First-principles data

PBEsol (partly with r2SCAN force constants) + T-matrix run on rock salt MgO, magnesium vacancies, defect charge of -2 (remark: not checked against measurements; the defect's scattering is probably a little low; a charged defect's resonance can depend on the cell's size; the change in the bonds probably reaches beyond the atoms calculated; a lower structure may have been missed; this charge state may not be the stable one) finished: lowest-lying phonon scattering resonance frequency, phase-shift derived, sharp or broad = 7.3 THz
r2SCAN + T-matrix run on corundum-type Ga2O3, substitutional C impurity at the Ga site, q = +1, C displaced from the lattice site after relaxation (remark: not checked against measurements; the defect's scattering is probably a little low; a charged defect's resonance can depend on the cell's size) finished: lowest-lying phonon scattering resonance frequency, phase-shift derived, sharp or broad = 5.0 THz
HSE06 (partly with r2SCAN force constants) + T-matrix run on cubic diamond (C), Ar at an interstitial site, uncharged (remark: not checked against measurements; from a small supercell, whose images affect the defect strongly) finished: lowest-lying phonon scattering resonance frequency, phase-shift derived, sharp or broad = 8.1 THz
r2SCAN + T-matrix run on 3C-SiC in F-43m, Cd on C's site, charge +4 (remark: not checked against measurements; the defect's scattering is probably a little low; a charged defect's resonance can depend on the cell's size) finished: lowest-lying phonon scattering resonance frequency, phase-shift derived, sharp or broad = 1.7 THz
r2SCAN + T-matrix run on zinc blende InP, N at an interstitial site, electrically neutral, paramagnetic with 1 unpaired e⁻ (remark: not checked against measurements; leaves out scattering by the defect's spin or reorientation; rough, as an atom is too loosely held to be harmonic) finished: lowest-lying phonon scattering resonance frequency, phase-shift derived, sharp or broad = 1.4 THz
PBEsol (partly with r2SCAN force constants) + T-matrix run on wurtzite AlN in P63mc, vacancy on N's site, charge +1 (remark: not checked against measurements; the defect's scattering is probably a little low; a charged defect's resonance can depend on the cell's size; a lower structure may have been missed; this charge state may not be the stable one) finished: lowest-lying phonon scattering resonance frequency, phase-shift derived, sharp or broad = 5.1 THz
r2SCAN + T-matrix run on bixbyite In2O3, substitutional Pt impurity at the In site, S6-symmetry In site, charge +2, N↑ − N↓ = 1 (remark: not checked against measurements; the defect's scattering is probably a little low; a charged defect's resonance can depend on the cell's size; leaves out scattering by the defect's spin or reorientation; sensitive to a small gap between the defect's levels) finished: lowest-lying phonon scattering resonance frequency, phase-shift derived, sharp or broad = 3.7 THz